First-principles data

* melt-quenched amorphous SiSbTeS (atomic ratio Si:Sb:Te:S = 42:5:45:8): DFT-r2SCAN (remark: a learned potential made the glass) static dielectric constant 11.9
* a-NiW (atomic ratio Ni:W = 64:36): DFT-r2SCAN (remark: a learned potential made the glass) density 13.79 g/cm³, mean coordination 12.3, mean bond length 2.601 Å, formation energy 0.154 eV/atom